optB88-vdW//rev-vdW-DF2 run on fragmentation of adsorbed AlH(CH3) into AlH and CH3 adspecies on Al-terminated Al3Ti(110) (remark: the same calculation in rev-vdW-DF2 missed its lab check; the saddle is mainly another motion than the bond's breaking) finished: activation energy (Ea) relative to the adsorbed reactant state = 0.56 eV
optB88-vdW//rev-vdW-DF2 run on decomposition of surface-bound MoF6 to surface-bound MoF5 and fluorine adatom on Mo(110) (remark: the same calculation in rev-vdW-DF2 missed its lab check; an adsorbed state has a lower form, perhaps behind a barrier; the saddle is mainly another motion than the bond's breaking) finished: activation energy (Ea) relative to the adsorbed reactant state = 0.61 eV
optB88-vdW//rev-vdW-DF2 run on reaction Al(CH3CH(CH2)CH3)(EtCp)* → Al(CH3CH(CH2)CH3)* + (EtCp)* on Al/Co-terminated CoAl(110) (remark: the same calculation in rev-vdW-DF2 missed its lab check; the program warned about an electronic state) finished: activation energy (Ea) relative to the adsorbed reactant state = 0.44 eV
RPBE//rev-vdW-DF2 run on splitting of adsorbed MoF2 into adsorbed MoF and one fluorine adatom on the silicon-terminated (10-11) plane of hexagonal MoSi2 (remark: the saddle has no imaginary mode on a rigid slab; the surface itself rearranges; the saddle is mainly another motion than the bond's breaking) finished: activation energy (Ea) relative to the adsorbed reactant state = 0.40 eV